Calculated properties

C11H9NO2 in No. 2 by r2SCAN+rVV10 → C 2p orbital occupancy per atom 2.7, occupied C 2p band center relative to the valence band maximum -5.07 eV, H 1s orbital occupancy per atom 0.7, occupied H 1s band center relative to the valence band maximum -5.62 eV, O 2p orbital occupancy per atom 4.5, occupied O 2p band center relative to the valence band maximum -4.71 eV
Ag1 La5 Ru1 in No. 15 by r2SCAN → La 5d orbital occupancy per atom 2.3, band center ε_5d − EF of occupied La states -1.32 eV, La 4f orbital occupancy per atom 0.1, band center ε_4f − EF of occupied La states -1.38 eV, Ru 4d orbital occupancy per atom 7.3, band center ε_4d − EF of occupied Ru states -2.29 eV